Simulation summary

With HSE06 hybrid DFT, we obtain for a P–Li defect pair (P_N–Li_i) in gallium(III) nitride (in its lowest form at each charge) (remark: not checked against measurements) a ΔE_form at ε_vol = -1.5% (hydrostatic), q = +1, EF at VBM of 356 meV, a ΔE_form at ε_vol = +1.5% (hydrostatic), q = +1, EF at VBM of -346 meV, a change in defect formation energy at -2% biaxial strain in the (001) plane for charge state +1, with the Fermi level at the VBM of 783 meV, a change in defect formation energy at +2% biaxial strain in the (001) plane for charge state +1, with the Fermi level at the VBM of -593 meV, a change in defect formation energy at -1% strain under uniaxial stress along [100] for charge state +1, most favorable orientation, Fermi level at the VBM of 164 meV and a change in defect formation energy at +1% strain under uniaxial stress along [100] for charge state +1, most favorable orientation, Fermi level at the VBM of -94 meV.